compound  case  method  remark  distance from the attacked P to the double bond's O [Å]  distance between the attacked P and the O of the molecule [Å]  interatomic distance between the reacting molecule's O and the migrating H [Å]  distance from the double bond's O to the transferred H [Å]
P-doped amorphous SiO2 (PSG) with eight Si atoms for every P atom (simulation cell Si₃₂P₄O₇₄)  reaction P=O + H2O → P(OH)-OH of one molecule with one P=O bond, at one 1.45 Å bond picked as typical, with the attacked P bonded to O at 1.45, O at 1.57, O at 1.57 and O at 1.58 Å, and the double bond's O to 1 P, in the product  r²SCAN+rVV10  the glass is a bond-switching model  1.68  1.60  3.10  0.96